Computed values

Crystal, Symmetry, Functional, Result
orthorhombic Mn2FeGe3, No. 65, PBEsol, mean atomic volume 14.3 A^3/atom
orthorhombic WMoRuCo, No. 25, r2SCAN, mean atomic volume 13.8 A^3/atom
tetragonal LiSr4TaNb2O12, No. 139, PBEsol, formation enthalpy -2.95 eV per atom
tetragonal Ca2AlGaN2, No. 99, SCAN, mean atomic volume 15.9 A^3/atom